{"formula": "a-In-Ga-O (cation ratio In:Ga = 1:2)", "case": "O atom (bonded to 2 In and 2 Ga; 2.72 Å from the defect) at an O vacancy holding two H (charge 0; as two H on metals; the missing O was bonded to 3 Ga; nearest metals Ga at 1.9 Å, Ga at 2.3 Å, Ga at 2.4 Å, Ga at 2.9 Å and Ga at 3.0 Å)", "xc": "HSE06 on r2SCAN geometries", "remark": "such values missed their lab check; a learned potential made the glass", "quadrupole coupling C_Q of ¹⁷O [MHz]": -1.64}
{"formula": "bare Si(100), with buckled dimers (p(2×2))", "case": "band of the Si-Cl stretch of Cl bonded to Si (2 modes per cell) at the reacting site after the step HfCl3* → HfCl2* + Cl* (earlier: HfCl4 dissociates at its bond to Cl), 1.2 nm² cell", "xc": "r2SCAN+rVV10", "remark": "not checked against measurements; the product may have lower forms", "infrared intensity (per cell, field normal to the surface) [km/mol]": 33}
{"formula": "GaN", "case": "F interstitial paired with a substitutional Mn impurity at the Ga site, charge +2, spin 1/2, about Cs symmetry, nucleus: Mn with 4 N at 1.56 to 1.90 Å, part of the defect and with the most spin", "xc": "hybrid DFT (HSE06)", "remark": "transition-metal guests' couplings missed their lab check; may be spin-contaminated; the orbital term is left out, and may be large", "principal ⁵⁵Mn hyperfine value (smallest in size) [MHz]": 5.09, "principal ⁵⁵Mn hyperfine value (middle in size) [MHz]": 86.9, "principal ⁵⁵Mn hyperfine value (largest in size) [MHz]": -233, "core-polarization part of the isotropic ⁵⁵Mn hyperfine coupling [MHz]": -413}
{"formula": "dissociation of adsorbed SiI3CH2CHCH2 into adsorbed SiI2CH2CHCH2 and I on the Co/Si-terminated CoSi2(110) surface", "xc": "harmonic transition-state theory on r2SCAN+rVV10//rev-vdW-DF2", "remark": "the same calculation in rev-vdW-DF2 missed its lab check on barriers", "log10 of the forward rate constant in s⁻¹ (200 °C)": 7.2, "log10 of the forward rate constant in s⁻¹ (300 °C)": 8.2, "log10 of the forward rate constant in s⁻¹ (400 °C)": 8.9, "log10 of the backward rate constant in s⁻¹ (300 °C, per site at unit coverages)": -8.2, "log10 of the reaction probability per collision from the gas (300 °C)": 0.0}